First-principles data

Compound & Symmetry & System & Method & Result \\
\hline
Cd6SO5 & R3 & - & DFT (r2SCAN) & volume 17.6 Å³/atom \\
D019 Ti$_3$In & - & Y$_{In}$, 1-in-6 replacement & MVS & electronic DOS in a window of about ±0.4 eV centered on the Fermi energy 0.997 states/eV per atom \\
monoclinic La$_3$Ga$_2$Ge$_4$ (001) surface & C2/m & 8.5 Å slab & hybrid DFT (HSE06) & electron work function 3.94 eV \\
hexagonal TaWCo$_4$ (10$\bar{1}$0) surface & P6$_3$mc & 4.0 Å slab & r2SCAN+rVV10 & electron work function 4.35 eV \\